With r2SCAN, we obtain for Al incorporated on the Si sublattice in beta-Si3N4 (charge state q = 0, spin S = 1/2) a distance from Al to N (the 3 nearest N) of 1.82 Å and a distance from Al to N (the 4th nearest N) of 1.88 Å. With binary-encounter-Bethe (BEB) theory on G0W0 levels//ωB97X-D3(BJ), we obtain for gaseous BMe(AsH3) (name: (arsine)(methyl)boron) (remark: not checked against measurements; a ground state's spin is unsure) an electron-impact ionization rate coefficient (Maxwellian electrons, kT = 2 eV) of 6.9e-16 m³/s, an electron-impact ionization rate coefficient (Maxwellian electrons, kT = 3 eV) of 4.2e-15 m³/s, an electron-impact ionization rate coefficient (Maxwellian electrons, kT = 5 eV) of 2.2e-14 m³/s and an electron-impact ionization rate coefficient (Maxwellian electrons, kT = 10 eV) of 9.7e-14 m³/s.